DFT results

HfO2(001) (monoclinic, clean surface), Mo atom (in F4Mo; bonded to 4 F, and to 2 O of the surface) of reacted MoF6 (split into F4Mo (on Hf and O) and 2 × F (on Hf)), coverage 0.95 per nm²
functional: PBEsol ΔSCF on r2SCAN+rVV10 geometries
remark: its lab check passed, but had no case like this; the surface is metastable, as it has a lower form; its calibration, in a metal, may not carry over; other products may be lower; less sure, as electrons probably drifted into a level that the hole pulls down; functionals disagree widely; less sure for a transition metal in a compound
Mo 3d5/2 core ionization energy (relative to the vacuum level of the surface with no adsorbate, calibrated using one experimental peak): 239.39 eV

Mo(110) (clean surface), surface Mo atom (bonded to H and 10 Mo, and to Si of the adsorbate; level with the adsorbate-free surface's top heavy atom; one of 2 alike) beside reacted SiH3Cl (split into SiH2 (on Mo), H (on Mo) and Cl (on Mo)), coverage 0.89 per nm²
functional: RPBE ΔSCF on r2SCAN+rVV10 geometries
remark: its lab check passed, but had no case like this; other products may be lower
Mo 3d5/2 core-level binding energy (CLBE, Fermi-level reference, aligned to one measured peak): 227.62 eV
Mo 3d5/2 CLS relative to the substrate component: -0.28 eV

Ru(0001) (clean surface), Mo atom (bonded to 8 C, and to 4 Ru of the surface) of intact adsorbed Mo(C6H6)2, coverage 0.99 per nm²
functional: PBEsol ΔSCF on r2SCAN+rVV10 geometries
remark: its lab check passed, but had no case like this; partly dissociated, with a bond stretched by over 18%; its calibration, in a metal, may not carry over; at best metastable, as a reacted form is lower; less sure for a transition metal in a compound
Mo 3d5/2 core-level binding energy (CLBE, Fermi-level reference, aligned to one measured peak): 227.95 eV